amorphous SiO2 between TiN(001) electrodes with 1.7 more O per nm², O atom (bonded to 2 Si at 1.61 to 1.66 Å with an angle of 134°; 2.6 Å from the defect's centre; 3.7 Å into the amorphous SiO2 from the electrode's outer plane) at an O vacancy (3.9 Å into the amorphous SiO2 from the electrode's outer plane) in a stack | LAK ΔSCF on r2SCAN geometries (remark: atoms' shifts narrowly missed their lab check; one small model of the interface; the shift's zero is unsure by a few tenths of an eV) | core-level O 1s binding-energy shift (relative to the mean line 3 to 5.5 Å from the metal in the amorphous SiO2 without the defect): -0.13 eV
low-density amorphous InGaZnO4 (5.53 g/cm³), O atom (of those within 4 Å) whose 1s level changes most at an O vacancy (charge 0) | HSE06 ΔSCF on r2SCAN geometries (remark: not checked against measurements; a learned potential made the glass; some sites may ionize in a larger cell; some sites include a lasting rearrangement of the glass) | core-level O 1s binding-energy shift (relative to its element's mean in the defect-free film, mean over 32 sites): -0.11 eV | core-level O 1s binding-energy shift (relative to its element's mean in the defect-free film, lowest of 32 sites): -1.20 eV | core-level O 1s binding-energy shift (relative to its element's mean in the defect-free film, highest of 32 sites): 1.27 eV | scatter (1σ) of the core-level O 1s binding-energy shift (over 32 sites): 0.58 eV | core-level O 1s binding-energy shift (relative to its element's mean in the defect-free film, mean over the 5 sites where it's bonded to 2 In and 1 Ga): -0.19 eV